Calculations on cubic Nb3In [Pm-3n] with r²SCAN yield a density of states within about 0.4 eV of the Fermi level of 1.265 states/eV per atom and a highest zone-centre vibration of the computed cell of 199.8 cm⁻¹.

With DFT-LDA, we obtain for the Pb_Sb defect in A7 Sb (biaxial ε_∥ = -1% on (0001), 12.5% Pb) a density of states within about 0.4 eV of the Fermi level of 0.350 states/eV per atom.

With DFT-LDA, we obtain for the Al_Ni defect in tetragonal CoNiIn2 [P4/mmm] (12.5% Al-doped) a density of states within about 0.4 eV of the Fermi level of 0.624 states/eV per atom, a spin polarisation near the Fermi level of -10.98 % and a largest spin moment on one atom of 0.495 μB.

Calculations on the Va_Zr× defect in rhombohedral ZrTiN2 [R-3m] (32-atom supercell) with r²SCAN yield a density of states within about 0.4 eV of the Fermi level of 0.322 states/eV per atom.